formula & system & theory & remark & mean length of the stretching bonds [Å] \\
\hline
α-cristobalite SiO$_2$(101) surface with 4.9 single silanol groups per nm² & band of the antisymmetric C-H stretch of CH2 bonded to C and Zn (one mode per cell) at the reacting site after the step O-SiMe3* + ZnEt2 → O-ZnEt* + SiMe3Et (earlier: SiMe3(NMe2) binds at O-H and loses NMe2 as HNMe2), 1.6 nm² cell & DFT (PBEsol) & the product may have lower forms & 1.107 \\